Simulation summary

## Pu₂Rh₉Ta (#164)
WC results
remark: doubtful: it includes the strain energy of another functional's geometry
energy of mixing from PuRh3 and TaRh3 in the Pm-3m structure: 15.07 meV/atom